First-principles data

crystal	symmetry	method	largest local spin magnetic moment μ_spin [μB]
orthorhombic VClBr3	#31	r²SCAN+D3(BJ)	0.968
NaFe2BiO6	R3	r²SCAN	3.684